TASK predicts that N on O's site near the interface of amorphous SiO2 on amorphous InGaZnO4 (model 2) (3.5 Å into the amorphous InGaZnO4 from interface 2) (remark: one site in one model; a metastable level in HSE06; the glass itself may hold the carrier; includes a wider rearrangement of the stack; the same calculation in HSE06 missed its lab check) has a +3/+2 CTL referenced to the VBM of amorphous InGaZnO4 of 1.57 eV and a +2/+1 CTL referenced to the VBM of amorphous InGaZnO4 of 0.22 eV.